## SiO<sub>2</sub> on Si<sub>0.5</sub>Ge<sub>0.5</sub>(001) coherently strained to Si, Si dangling bond (backed by two Si and one Ge, a centre of the Pb family) with N in place of the Si near the interface, within Si<sub>0.5</sub>Ge<sub>0.5</sub>, 0.9 Å from interface no. 1
HISS results
remark: one site in one model; one charge is only metastable; the same calculation in HSE06 missed its lab check
transition level above valence band of Si0.5Ge0.5 (0/-1): 1.59 eV
transition level above valence band of Si0.5Ge0.5 (0/-2): 1.47 eV
transition level above valence band of Si0.5Ge0.5 (-1/-2): 1.35 eV